Ga substituting for Cd (next to 1 S and 3 Se) in MgCd5S2Se4 [R3] (1 in 10) was studied in r2SCAN meta-GGA, where its substitutional energy equals 1.3 eV.
A scandium-for-cobalt substitution (ScCo) in Fe$_2$CoGe [F$\bar{4}$3m] (1 out of 8) was studied in r²SCAN+rVV10, where its substitutional energy equals 0.5 eV.
A nitrogen-for-oxygen substitution (NO) (site 1 of 3) in YCrO$_4$F [C2/m] (1 out of 16) was studied in r²SCAN+rVV10, where its substitutional energy equals 4.6 eV.
A tin-for-zinc substitution (SnZn) (site 1 of 3) in Ca$_2$Zn$_4$InGa$_3$ [C222] (1 out of 12) was studied in DFT (PBEsol), where its substitutional energy equals 0.0 eV.